## an isolated pair of neutral Mn and Ga atoms, lowest electronic state found, head-on collision, by centre-of-mass energy
scalar-relativistic LDA results
remark: not checked against measurements
distance of closest approach (at 1 eV): 1.755 Å
distance of closest approach (at 3 eV): 1.649 Å
distance of closest approach (at 10 eV): 1.458 Å
distance of closest approach (at 30 eV): 1.239 Å
distance of closest approach (at 100 eV): 0.979 Å
distance of closest approach (at 300 eV): 0.751 Å

## free pair of neutral aluminum and silicon atoms, head-on impact, CM-frame energies, lowest electronic state obtained
scalar-relativistic MP2 results
remark: not checked against measurements
distance of closest approach (at 1000 eV): 0.3787 Å
distance of closest approach (at 3000 eV): 0.2321 Å

## neutral Sc atom interacting with a second neutral Sc atom in vacuum, head-on impact, CM-frame energies, lowest electronic state obtained
scalar-relativistic LDA results
remark: not checked against measurements
distance of closest approach (at 1 eV): 1.666 Å
distance of closest approach (at 3 eV): 1.582 Å
distance of closest approach (at 10 eV): 1.418 Å
distance of closest approach (at 30 eV): 1.203 Å
distance of closest approach (at 100 eV): 0.930 Å
distance of closest approach (at 300 eV): 0.708 Å

## free pair of neutral niobium and tantalum atoms, head-on impact, CM-frame energies, lowest electronic state obtained
scalar-relativistic CCSD(T) results
remark: not checked against measurements; lacks spin-orbit coupling, which matters here
distance of closest approach (at 1 eV): 1.688 Å
distance of closest approach (at 3 eV): 1.640 Å
distance of closest approach (at 10 eV): 1.527 Å
distance of closest approach (at 30 eV): 1.367 Å
distance of closest approach (at 100 eV): 1.146 Å

## free pair of neutral fluorine and chromium atoms, head-on impact, CM-frame energies, lowest electronic state obtained
scalar-relativistic Hartree-Fock results
remark: not checked against measurements
distance of closest approach (at 1 eV): 1.394 Å
distance of closest approach (at 3 eV): 1.337 Å
distance of closest approach (at 10 eV): 1.211 Å
distance of closest approach (at 30 eV): 1.021 Å
distance of closest approach (at 100 eV): 0.761 Å
distance of closest approach (at 300 eV): 0.568 Å

## an isolated pair of neutral Fe and Mo atoms, lowest electronic state found, head-on collision, by centre-of-mass energy
scalar-relativistic PBE0 results
remark: not checked against measurements
distance of closest approach (at 1000 eV): 0.596 Å
distance of closest approach (at 3000 eV): 0.4158 Å

## free pair of neutral boron and mercury atoms, head-on impact, CM-frame energies, lowest electronic state obtained
scalar-relativistic PBE0 results
remark: not checked against measurements
distance of closest approach (at 1 eV): 1.763 Å
distance of closest approach (at 3 eV): 1.597 Å
distance of closest approach (at 10 eV): 1.358 Å
distance of closest approach (at 30 eV): 1.115 Å
distance of closest approach (at 100 eV): 0.856 Å
distance of closest approach (at 300 eV): 0.643 Å

## free pair of neutral lanthanum and mercury atoms, head-on impact, CM-frame energies, lowest electronic state obtained
scalar-relativistic PBE0 results
remark: not checked against measurements
distance of closest approach (at 1 eV): 2.430 Å
distance of closest approach (at 3 eV): 2.210 Å
distance of closest approach (at 10 eV): 1.905 Å
distance of closest approach (at 30 eV): 1.606 Å
distance of closest approach (at 100 eV): 1.293 Å
distance of closest approach (at 300 eV): 1.039 Å

## an isolated pair of neutral Zn and Xe atoms, lowest electronic state found, head-on collision, by centre-of-mass energy
scalar-relativistic PBE0 results
remark: not checked against measurements
distance of closest approach (at 1 eV): 2.578 Å
distance of closest approach (at 3 eV): 2.170 Å
distance of closest approach (at 10 eV): 1.767 Å
distance of closest approach (at 30 eV): 1.445 Å
distance of closest approach (at 100 eV): 1.131 Å
distance of closest approach (at 300 eV): 0.889 Å

## free pair of neutral strontium and tungsten atoms, head-on impact, CM-frame energies, lowest electronic state obtained
scalar-relativistic LDA results
remark: not checked against measurements
distance of closest approach (at 300 eV): 0.937 Å
distance of closest approach (at 1000 eV): 0.694 Å
distance of closest approach (at 3000 eV): 0.512 Å

## free pair of neutral oxygen and neon atoms, head-on impact, CM-frame energies, lowest electronic state obtained
scalar-relativistic PBE0 results
remark: not checked against measurements
distance of closest approach (at 1000 eV): 0.2801 Å
distance of closest approach (at 3000 eV): 0.1554 Å

## an isolated pair of neutral Si and K atoms, lowest electronic state found, head-on collision, by centre-of-mass energy
scalar-relativistic Hartree-Fock results
remark: not checked against measurements
distance of closest approach (at 1000 eV): 0.4315 Å
distance of closest approach (at 3000 eV): 0.2678 Å

## free pair of neutral chlorine and cadmium atoms, head-on impact, CM-frame energies, lowest electronic state obtained
scalar-relativistic PBE0 results
remark: not checked against measurements
distance of closest approach (at 1 eV): 1.838 Å
distance of closest approach (at 3 eV): 1.742 Å
distance of closest approach (at 10 eV): 1.560 Å
distance of closest approach (at 30 eV): 1.328 Å
distance of closest approach (at 100 eV): 1.041 Å
distance of closest approach (at 300 eV): 0.806 Å

## an isolated pair of neutral B and In atoms, lowest electronic state found, head-on collision, by centre-of-mass energy
scalar-relativistic CCSD(T) results
remark: not checked against measurements
distance of closest approach (at 1000 eV): 0.3954 Å
distance of closest approach (at 3000 eV): 0.251 Å

## free pair of neutral silicon and technetium atoms, head-on impact, CM-frame energies, lowest electronic state obtained
scalar-relativistic LDA results
remark: not checked against measurements
distance of closest approach (at 1000 eV): 0.521 Å
distance of closest approach (at 3000 eV): 0.3512 Å

## free pair of neutral yttrium and rhenium atoms, head-on impact, CM-frame energies, lowest electronic state obtained
scalar-relativistic ωB97M-V results
remark: not checked against measurements; lacks spin-orbit coupling, which matters here
distance of closest approach (at 1 eV): 1.881 Å
distance of closest approach (at 3 eV): 1.776 Å
distance of closest approach (at 10 eV): 1.602 Å
distance of closest approach (at 30 eV): 1.405 Å
distance of closest approach (at 100 eV): 1.165 Å

## free pair of neutral chromium and iron atoms, head-on impact, CM-frame energies, lowest electronic state obtained
scalar-relativistic LDA results
remark: not checked against measurements
distance of closest approach (at 1 eV): 1.351 Å
distance of closest approach (at 3 eV): 1.306 Å
distance of closest approach (at 10 eV): 1.208 Å
distance of closest approach (at 30 eV): 1.072 Å
distance of closest approach (at 100 eV): 0.878 Å
distance of closest approach (at 300 eV): 0.689 Å

## free pair of neutral arsenic and molybdenum atoms, head-on impact, CM-frame energies, lowest electronic state obtained
scalar-relativistic PBE0 results
remark: not checked against measurements
distance of closest approach (at 1 eV): 1.813 Å
distance of closest approach (at 3 eV): 1.735 Å
distance of closest approach (at 10 eV): 1.583 Å
distance of closest approach (at 30 eV): 1.380 Å
distance of closest approach (at 100 eV): 1.109 Å
distance of closest approach (at 300 eV): 0.858 Å

## free pair of neutral lithium and neon atoms, head-on impact, CM-frame energies, lowest electronic state obtained
scalar-relativistic CCSD(T) results
remark: not checked against measurements
distance of closest approach (at 1 eV): 1.461 Å
distance of closest approach (at 3 eV): 1.228 Å
distance of closest approach (at 10 eV): 0.990 Å
distance of closest approach (at 30 eV): 0.777 Å
distance of closest approach (at 100 eV): 0.526 Å
distance of closest approach (at 300 eV): 0.3117 Å

## free pair of neutral hydrogen and yttrium atoms, head-on impact, CM-frame energies, lowest electronic state obtained
scalar-relativistic r2SCAN results
remark: not checked against measurements
distance of closest approach (at 1 eV): 1.285 Å
distance of closest approach (at 3 eV): 1.185 Å
distance of closest approach (at 10 eV): 0.986 Å
distance of closest approach (at 30 eV): 0.757 Å
distance of closest approach (at 100 eV): 0.519 Å
distance of closest approach (at 300 eV): 0.3257 Å

## free pair of neutral silicon and nickel atoms, head-on impact, CM-frame energies, lowest electronic state obtained
scalar-relativistic MP2 results
remark: not checked against measurements; far from CCSD(T), as second order isn't enough
distance of closest approach (at 1 eV): 1.439 Å
distance of closest approach (at 3 eV): 1.393 Å
distance of closest approach (at 10 eV): 1.276 Å

## free pair of neutral sulfur and zinc atoms, head-on impact, CM-frame energies, lowest electronic state obtained
scalar-relativistic PBE0 results
remark: not checked against measurements
distance of closest approach (at 1 eV): 1.653 Å
distance of closest approach (at 3 eV): 1.561 Å
distance of closest approach (at 10 eV): 1.387 Å
distance of closest approach (at 30 eV): 1.168 Å
distance of closest approach (at 100 eV): 0.902 Å
distance of closest approach (at 300 eV): 0.693 Å

## free pair of neutral arsenic and platinum atoms, head-on impact, CM-frame energies, lowest electronic state obtained
scalar-relativistic Hartree-Fock results
remark: not checked against measurements
distance of closest approach (at 300 eV): 0.921 Å
distance of closest approach (at 1000 eV): 0.680 Å
distance of closest approach (at 3000 eV): 0.503 Å

## an isolated pair of neutral Al and Mn atoms, lowest electronic state found, head-on collision, by centre-of-mass energy
scalar-relativistic LDA results
remark: not checked against measurements
distance of closest approach (at 1 eV): 1.713 Å
distance of closest approach (at 3 eV): 1.593 Å
distance of closest approach (at 10 eV): 1.376 Å
distance of closest approach (at 30 eV): 1.139 Å
distance of closest approach (at 100 eV): 0.890 Å
distance of closest approach (at 300 eV): 0.653 Å